MgSeO4 in Cmcm
functional: r2SCAN meta-GGA
ratio of bulk to shear moduli (K/G): 1.45
longitudinal sound velocity: 5.85 km/s
transverse elastic wave velocity vt: 3.50 km/s
mean acoustic wave velocity: 3.88 km/s
Debye temperature θD: 503 K
minimum lattice thermal conductivity κ_min: 1.4 W/(m K)

ScIr2 in P63/mmc
functional: r2SCAN meta-GGA
remark: metallic, and in good metals electrons carry most of the heat
ratio of bulk to shear moduli (K/G): 2.83
longitudinal sound velocity: 4.94 km/s
transverse elastic wave velocity vt: 2.42 km/s
mean acoustic wave velocity: 2.72 km/s
Debye temperature θD: 318 K
minimum lattice thermal conductivity κ_min: 0.84 W/(m K)